Crystal & Symmetry & Case & Method & Remark & Result \\
\hline
vapor-phase oxidative addition (OA) step RhCl(PF3) + CH3CH2I → Rh(C2H5)ClI(PF3) & - & - & PW6B95-D3(BJ)//ωB97X-D3(BJ) & the same calculation in ωB97M-V missed its lab check on activation energies; backside and radical paths weren't searched & enthalpic barrier at 298 K from infinitely separated reactants along the singlet reaction path -56.4 kJ mol⁻¹ \\
ZrO$_2$($\bar{1}$11) (monoclinic, hydroxylated, bridging OH at 4.5 nm⁻²) & - & Cl atom (in C3H7Cl2Si; bonded to Si, and to Zr of the surface; Cl-Si 2.25 Å, Cl-surface Zr 2.73 Å) of reacted Si(nPr)Cl3 (split into C3H7Cl2Si (on O and Zr) and Cl (on Zr)), coverage 0.75 per nm² & PBEsol ΔSCF on r2SCAN+rVV10 geometries & not checked against measurements; other products may be lower & core-level Cl 2p3/2 binding-energy shift (relative to Cl bonded to Si in gaseous Si(nPr)Cl3) -2.23 eV \\
InGaZnO$_4$ & P2/m, no. 10 & Mg–O complex (Mg$_\text{Zn}$–O$_\text{i}$), Ga and Zn ordered in rows, charge -2 & r2SCAN meta-GGA & such values missed their lab check, which had only other elements & Ga 2p initial-state CLS (binding-energy scale, perfect-crystal reference) of one atom at a distance of 2.3 Å from the defect centre -0.97 eV; Zn 2p initial-state CLS (binding-energy scale, perfect-crystal reference) of one atom at a distance of 2.3 Å from the defect centre -0.86 eV; Zn 2p initial-state CLS (binding-energy scale, perfect-crystal reference) of one atom at a distance of 2.5 Å from the defect centre -0.77 eV; Ga 2p initial-state CLS (binding-energy scale, perfect-crystal reference) of one atom at a distance of 2.7 Å from the defect centre -0.75 eV; Zn 2p initial-state CLS (binding-energy scale, perfect-crystal reference) of one atom at a distance of 3.2 Å from the defect centre -0.89 eV; Ga 2p initial-state CLS (binding-energy scale, perfect-crystal reference) of one atom at a distance of 3.6 Å from the defect centre -0.78 eV \\
beta-Si3N4 & P63/m & P on N's site, 6h N site, neutral, P relaxed off the site, 1e20 defects/cm³ & HSE06 (partly with r2SCAN force constants) + T-matrix and Boltzmann transport & the same calculation in r2SCAN missed its lab check; this method makes the pure crystal's conductivity far too high & mean phonon-defect scattering rate τ⁻¹ at 2 THz from the force-constant perturbation V$_K$ alone 0.30 ns⁻¹; mean phonon-defect scattering rate τ⁻¹ at 3 THz from the force-constant perturbation V$_K$ alone 3.9 ns⁻¹; mean phonon-defect scattering rate τ⁻¹ at 4 THz from the force-constant perturbation V$_K$ alone 7.6 ns⁻¹; mean phonon-defect scattering rate τ⁻¹ at 6 THz from the force-constant perturbation V$_K$ alone 84 ns⁻¹; mean phonon-defect scattering rate τ⁻¹ at 8 THz from the force-constant perturbation V$_K$ alone 110 ns⁻¹; mean phonon-defect scattering rate τ⁻¹ at 12 THz from the force-constant perturbation V$_K$ alone 91 ns⁻¹ \\
gaseous Sn(SiH3) & - & name: (silyl)tin & ωB97M-V//ωB97X-D3(BJ) & not checked against measurements & vertical ionization energy 7.21 eV; adiabatic IP 7.11 eV; E(neutral) − E(anion) with both at the neutral equilibrium geometry 1.39 eV; adiabatic electron affinity E$_{ea}$ 1.49 eV; anion vertical electron detachment energy (VEDE) 1.55 eV \\
OH/4H-SiC(0001) (1 ML, Si on-top sites) & - & band of the Si-C stretch of CH3 bonded to Si (mixed with the rock of CH3 bonded to Si; 2 modes per cell) at the reacting site after the step O-H* + SiMe3(NMe2) → O-SiMe3* + HNMe2, 1.0 nm² cell & DFT (PBEsol) & an idealized termination; the product may have lower forms & harmonic band position averaged over modes with intensities as weights 657 cm^-1 \\
aqueous InF$_2$(H$_2$O)-OIn(OH)$_2$(H$_2$O) + HF$_2$⁻ reaction (In–O cleavage, In$_2$O$_3$ cluster model) & - & 3 further explicit waters, etchant at 1 mol/L, a path on which the metal first binds the new group & ωB97M-V/C-PCM//B3LYP-D4 & this method missed its lab check; the metal has fewer neighbors than in many solids, so may react far more easily than its film; the metal may hold too few waters; ωB97M-V's barriers on metals are below measured ones; forms with a further bridge, which can be much lower, were left out & Gibbs free energy barrier at 25 °C (largest rise from the reactants or any preceding minimum) 62.4 kJ mol⁻¹; base-10 logarithm of the per-bond Eyring rate in s⁻¹ at 25 °C and an etchant concentration of 1 mol L⁻¹ 1.9 \\
the reaction CH3C(O)O* + O* → CH2C(O)O* + OH* on Ir(111) & - & - & rev-vdW-DF2 & this method missed its lab check & ΔE‡ from the separately adsorbed reactants 1.75 eV \\
Σ79 (11 1 6)[11-2] symmetric tilt grain boundary in bcc Mo & - & - & DFT (PBEsol) & the same calculation in r2SCAN missed its lab check & GB energy 2.259 J m⁻² \\
Mo-site Nb paired with a neighbouring Te vacancy in free-standing ML 2H-MoTe$_2$ & - & - & rev-vdW-DF2 & such values missed their lab check & (0/+) defect level above the top of the valence band -0.22 eV; (0/+) defect level below the bottom of the conduction band 1.33 eV; charge-state transition energy E(+1/0) on the absolute vacuum scale -5.30 eV; (−/0) defect level above the top of the valence band 0.34 eV; (−/0) defect level below the bottom of the conduction band 0.77 eV; charge-state transition energy E(0/-1) on the absolute vacuum scale -4.74 eV \\
the reaction SiHF* → SiF* + H* on Si-terminated tetragonal MoSi2(112) & - & - & r2SCAN+rVV10//rev-vdW-DF2 & not checked against measurements; the surface itself rearranges & reaction energy at infinite separation of the adsorbed species -0.15 eV \\
interstitial fluorine in amorphous indium zinc oxide (In:Zn = 1:1) & - & at a site where it rests at charge -1 as a fluoride ion, with F bonded to Zn at 2.07 Å, In at 2.27 Å, Zn at 2.50 Å, Fermi level at the conduction band minimum, against ½F2 & HSE06 hybrid DFT & a learned potential made the glass; not checked against measurements; one site in one model & formation energy in charge state -1 -2.81 eV \\
clean Ru(0001) & - & surface Ru atom (bonded to 9 Ru, and to Al of the adsorbate; level with the adsorbate-free surface's top heavy atom) beside intact adsorbed AlEt3, coverage 0.99 per nm² & r2SCAN on r2SCAN+rVV10 geometries & partly dissociated, with a bond stretched by over 18% & ground-state Bader charge of Ru -0.39 e; final-state Bader charge of Ru, including the core-hole charge -0.61 e \\
atomic S on the Si-terminated C54-TiSi2(111) surface & - & axes a < b < c, 1.5 S atoms/nm², most stable site & rev-vdW-DF2 & the clean surface is partly reconstructed & S z-coordinate relative to the top atoms of the clean slab (positive towards vacuum) 1.18 Å; d$_{min}$(S–Si) 2.17 Å; d$_{min}$(S–Ti) 2.50 Å; net Bader charge of S -1.16 e \\
CH$_2$CHCH$_2$/δ-Ni$_2$Si(100), Ni-terminated surface (lattice constants c > a > b) & - & 1.05 nm² cell & rev-vdW-DF2 & a forced packing, past saturation & electron work function at a surface coverage of 7.6 nm⁻² 4.20 eV; mean net charge per adsorbate from Bader analysis, coverage 7.6 per nm² -0.32 e \\
adsorbed Rh atom on the Si termination of B20 RhSi(111) & - & ideal cut, lowest-energy termination & RPBE + transition-state theory with r2SCAN vibrations & the same calculation in r2SCAN missed its lab check on pure metals' adatoms; this ideal face wouldn't be stable in equilibrium & log10 D$_{defect}$ (cm²/s) at 300 °C -17.2 \\
benzene adsorbed on TiN(111), with a full layer of O in the places of the next N & - & coverage 1.08 per nm², intact & rev-vdW-DF2 & not checked against measurements; an idealized termination & ΔE$_{ads}$ (negative means binding) -0.44 eV \\
5-cation-layer brookite TiO$_2$(010) slab in vacuum & - & indexed on a 9.2 × 5.4 × 5.1 Å cell, bare & PBEsol on r2SCAN+rVV10 geometries & not checked against measurements; these methods wrongly put other TiO2 phases below rutile & excess energy over the rutile-type (P42/mnm) bulk crystal 235.7 meV per cation; ΔE$_{bulk}$ of the parent crystal vs. rutile (P42/mnm) -41.9 meV per cation \\
dual cation-doped m-Hf$_{0.5}$Zr$_{0.5}$O$_2$ (P21/c) with Gd on 12.5% and Ce on 6.25% of cation sites and charge-compensating vacancies on 3.12% of O sites & - & stress-free, one quasi-random Hf13Zr13Gd4Ce2O62 cell & DFT-LDA & not checked against measurements & ⟨ε$_∞$⟩ 5.15 \\
half-Heusler MgNiSb & - & r2SCAN structure & r2SCAN meta-GGA & - & ρ₀λ product (constant mean free path approximation) 10.5 ×10⁻¹⁶ Ω m² \\
α-Al$_2$O$_3$ & - & Fe interstitial, charge 0, spin 1, about S6 symmetry, nucleus: O with 4 Al at 1.85 to 2.05 Å and 1 Fe at 2.13 Å, 2.13 Å from the atom with the most spin, mean of 6 alike & DD-PBE0 on HSE06 geometries & the sign means little, as η is near 1 & ¹⁷O nuclear quadrupole coupling e²Qq/h 1.40 MHz \\
Cu adatom on pseudomorphic 2 ML Ru/Rh(111) & - & - & DFT (PBEsol) & not checked against measurements; the added element's arrangement is assumed & activation energy for adatom hopping along the easiest direction 0.115 eV \\
amorphous In-Ga-Zn oxide (In:Ga:Zn = 1:4:1) & - & Ga atom (bonded to 4 O; 2.70 Å from the defect) at an O vacancy (charge +2; the missing O was bonded to 1 In and 2 Ga; nearest metals In at 2.2 Å, Ga at 2.7 Å, Ga at 2.8 Å, In at 3.3 Å and Ga at 3.5 Å) & HSE06 on r2SCAN geometries & such values missed their lab check; a learned potential made the glass & ⁷¹Ga NMR quadrupolar coupling parameter C_Q -23.5 MHz \\
gaseous SiPhCl2⁺ & - & singlet, cation of: dichloro(phenyl)silicon & ωB97X-D3(BJ) & - & Si partial atomic charge (Hirshfeld) 0.59 e; Hirshfeld charge on the phenyl ligand 0.27 e; Hirshfeld partial charge on each chlorine atom 0.07 e \\